The hydrogen interstitial in cubic Cu23Yb6 in Fm-3m was studied in r2SCAN meta-GGA, where its binding energy of a single interstitial H atom equals 1.10 eV, its effective volume of one added hydrogen atom equals -3.0 Å3 and its difference in total cell magnetic moment (with minus without one interstitial H atom) equals 0.00 Bohr magnetons.

Within r2SCAN meta-GGA, the (111) surface of Cu6ZnO8 in Fm-3m is found to have a surface formation energy of 0.75 J/m^2.

Within HSE06 hybrid DFT, orthorhombic YLaBaSiO3N2 in Fmmm is found to have a calculated smallest direct gap of 2.97 eV and a calculated band gap including spin-orbit coupling of 2.78 eV.

Within r2SCAN meta-GGA, the (01-12) surface of BaLa3Sb3 in R3c is found to have a surface formation energy of 0.70 J/m^2.

monoclinic Ga2Se5(20-1) surface in C2/m was studied in r2SCAN+rVV10 (remark: the crystal distorts in a learned potential), where its electron affinity (semilocal DFT) equals 4.17 eV and its IE (semilocal DFT) equals 5.48 eV.

cubic Sc2AsP in Fd-3m was studied in r2SCAN meta-GGA, where its cell volume per atom equals 19.6 Å3/atom.

tetragonal GaInPd2 in P4/mmm was studied in r2SCAN meta-GGA, where its modulus of rigidity (G) equals 37 GPa and its modulus of elasticity in tension equals 102 GPa.

Within HSE06 hybrid DFT, La4W5ReO24 in P1 is found to have an E_form of -2.60 eV/atom.

LiMg7GeV15O32 in P1 was studied in r2SCAN+U, where its incompressibility equals 169 GPa.

cubic Ir4Ca3Ge13(211) surface in Pm-3n was studied in r2SCAN meta-GGA, where its work function equals 4.10 eV.

The copper interstitial in cubic ZrCa6O8 in Fm-3m was studied in r2SCAN, against HSE06's band edges, where its E_C − E_D equals 1.03 eV, its depth of the deepest CTL from the closest band edge equals 1.38 eV and its acceptor level position above E_v equals 4.79 eV.

Within HSE06 hybrid DFT, orthorhombic K12SiTe3F10 in Cmmm is found to have a calculated smallest direct gap of 3.42 eV, a calculated band gap including spin-orbit coupling of 3.21 eV, a mass per unit volume of 2.84 g/cm^3 and a formation energy ΔE_cp relative to the most competing phases of 10 meV/atom.

orthorhombic Al5GaFe4 in Pmmm was studied in r2SCAN meta-GGA, where its minimum site-exchange energy of two unlike atoms equals 0.24 eV.

MgHfTa2O8 in C2/c was studied in HSE06 hybrid DFT, where its E_form equals -3.15 eV/atom.

tetragonal AlCd2AgTe4 in I-4 was studied in HSE06+D3, where its E_form equals -0.42 eV/atom.

The (001) surface of KCaSF in Pnma was studied in r2SCAN meta-GGA, where its ionization potential (IP) equals 5.09 eV.

Within r2SCAN meta-GGA, orthorhombic Co2FeB3(120) surface in Pnma is found to have a surface formation energy of 2.38 J/m^2.

orthorhombic LuLaS3 in Pnma was studied in r2SCAN+rVV10, where its mass per unit volume equals 5.67 g/cm^3, its formation energy ΔE_cp relative to the most competing phases equals 9 meV/atom and its cohesive energy (E_coh) equals 6.07 eV/atom.

trigonal HfNd2N3 in P-3m1 was studied in r2SCAN meta-GGA (remark: 4f levels left out), where its calculated E_gap equals 0.00 eV.

monoclinic CuIr in C2/m was studied in r2SCAN meta-GGA, where its E_form equals 0.03 eV/atom.

Within r2SCAN+rVV10, monoclinic SbSe2 in C2/m is found to have a calculated offset of the lowest direct gap above the band gap E_g in a free-standing single layer of 0.49 eV, an isolated-layer ionization energy IE (work function if metallic) of 5.25 eV, a vacuum-level shift from one side of a freestanding layer to the other of 0.00 eV, a calculated band gap shift of the free-standing single layer relative to the bulk of 0.39 eV and an areal magnetization of an isolated monolayer of 0 μB per nm².

trigonal PdGe2Te2I2Br2 in P-3m1 was studied in rev-vdW-DF2, where its mass per unit volume equals 5.58 g/cm^3 and its formation energy ΔE_cp relative to the most competing phases equals 44 meV/atom.

monoclinic Bi3RhMg4Na4 in C2/m was studied in r2SCAN meta-GGA, where its calculated E_gap equals 0.29 eV.

The neutral magnesium vacancy in orthorhombic Ir2NiCoMg2 in Ama2 was studied in r2SCAN meta-GGA, where its change in total supercell magnetisation on introducing a vacancy equals 0.22 Bohr magnetons.

Within r2SCAN meta-GGA, the (0001) surface of Li2TiN2 in P-3m1 is found to have a surface formation energy of 0.37 J/m^2.

Within r2SCAN meta-GGA, Sc4Cu7Be in P-3m1 is found to have a magnetic moment per atom of 0.00 μ_B/atom.

KBa3GeSe3 in I-43m (no spin) was studied in r2SCAN meta-GGA, where its E_form equals -1.78 eV/atom.

Within r2SCAN meta-GGA, triclinic InCuSi4P4(011) surface in P1 (remark: may be polar) is found to have a surface formation energy of 1.13 J/m^2.

Within r2SCAN meta-GGA, Sc3BiAs in Pnma is found to have a cell volume per atom of 23.1 Å3/atom.

orthorhombic Cs4Te3Se in Pbam was studied in r2SCAN+rVV10, where its cell volume per atom equals 42.0 Å3/atom.

Within r2SCAN meta-GGA, o-Zr3N4 is found to have an E_form of -1.74 eV/atom.

Within an estimate of Ce³⁺'s light (r2SCAN+U ΔSCF and a learned potential's force constants), orthorhombic Ca2SiS4 in Pnma is found to have an estimated Stokes shift for trivalent cerium of 0.30 eV and an estimated spectral width of each of the two luminescence bands of trivalent cerium at 300 K of 216 meV.